Simulation summary

freestanding anatase-phase (I41/amd) TiO$_{2}$ nanosheet with (112) faces and 6 cation layers, at +2% biaxial strain, bare | r²SCAN+rVV10 (remark: this method missed its lab check) | deviation of the cation interplanar spacing d_1,2 from its bulk value (planes indexed from the surface, averaged over the two film surfaces): -2.2 % | deviation of the cation interplanar spacing d_2,3 from its bulk value (planes indexed from the surface, averaged over the two film surfaces): -0.2 % | deviation of the cation interplanar spacing d_3,4 from its bulk value (planes indexed from the surface, averaged over the two film surfaces): -0.4 %
reaction IrCp(CO)2* → Ir(CO)2* + (Cp)* on Ir(111) | harmonic transition-state theory on RPBE//rev-vdW-DF2 | log10 k$_{fwd}$ (s⁻¹) at 200 °C: 8.7 | log10 k$_{fwd}$ (s⁻¹) at 300 °C: 9.5 | log10 k$_{fwd}$ (s⁻¹) at 400 °C: 10.0 | log₁₀(k_−1/s⁻¹), reverse step, per site with θ = 1 for each reacting adsorbate, T = 300 °C: 4.7 | log10 of the reactive uptake coefficient per gas-surface collision at T = 300 °C: 0.0
the aqueous conversion of [NbOCl(OH)4]²⁻ (distorted octahedral, singlet) to [NbO2Cl(OH)2]²⁻ (trigonal bipyramidal, singlet), balanced by liquid water | LC-ωPBE-D3(BJ)/SMD//B3LYP-D4 with no outer waters (remark: not checked against measurements) | ΔG°(25 °C): 9.6 kJ mol⁻¹
parallel-stacked bilayer MoSe$_{2}$ along the AbA BcB → AbA CaC sliding path, at +4% biaxial strain, sites lettered from the bottom, anions in capitals | rev-vdW-DF2 (remark: not checked against measurements) | lattice constant (fixed at the monolayer value under this strain): 3.426 angstrom | change in the electrostatic potential step (top vacuum minus bottom vacuum): 137.0 mV | switchable 2D polarization (half the absolute change in out-of-plane dipole moment per unit area): 0.607 pC/m | C11 component of the monolayer's 2D stiffness tensor: 85.6 N/m | C12 component of the monolayer's 2D stiffness tensor: 19.7 N/m